First-principles data

Al5P2Sb3 (space group I-4m2) by HSE06 -> theoretical smallest direct gap 1.312 eV, hole mass (harmonic mean over directions) 0.246 m_e